DFT results

1. single W adatom on the Cu_0.75Zn_0.25 top layer of Cu(100): transition-state theory on RPBE with r2SCAN+rVV10's prefactor (remark: not checked against measurements; the adatom is metastable, as it's lower once it enters or rearranges the surface; functionals disagree on its spin; the added element's arrangement is assumed; the prefactor is assumed, and may be tenfold off) rate constant kex(25 °C) per path for exchange with a surface atom 1.1e+06 s⁻¹, rate constant kex(100 °C) per path for exchange with a surface atom 2.1e+07 s⁻¹, rate constant kex(250 °C) per path for exchange with a surface atom 6.1e+08 s⁻¹, rate constant kex(400 °C) per path for exchange with a surface atom 3.9e+09 s⁻¹